DFT results

1. PdTa₂ [Fmmm]: PBEsol density of electronic states g(E) within roughly 0.4 eV on either side of the Fermi level 0.761 states/eV per atom